Compound	Space group	Functional	Formation enthalpy [eV/atom]
EuICl	Pnma	r2SCAN+rVV10	-2.38
Mg3Pd3Sn	Cmmm	r²SCAN	-0.60
Ba6PS2I3	C2/m	r2SCAN+rVV10	-1.95
YMgPd5As2	P4/mmm	r²SCAN	-0.76
La2PdCuGe4	Amm2	r²SCAN	-0.79
Rh6IrGa	P4/mmm	r²SCAN	-0.18
Sr11AlSb9	Iba2	r2SCAN+rVV10	-1.22
MgCdCr4Se8	F-43m	r²SCAN	-0.94